Simulation summary

* Ga2Au2Y (space group P4/nmm, #129), (100) slab, t_film = 6.4 Å: hybrid DFT (HSE06) (remark: doubtful: it includes the strain energy of another functional's geometry) surface energy 1.12 J/m²
* Al2GaIn3As2Sb4 (space group P1, #1): DFT (r2SCAN) energy of formation -0.31 eV per atom
* MgTi (space group P4/nmm), (101) surface, 8.2 Å film: hybrid DFT (HSE06) (remark: doubtful: it includes the strain energy of another functional's geometry) surface energy 1.48 J/m²
* Sn3AuSb (space group P21/c, #14): PBEsol+D3(BJ) density of states within about 0.4 eV of the Fermi level 0.409 states/eV per atom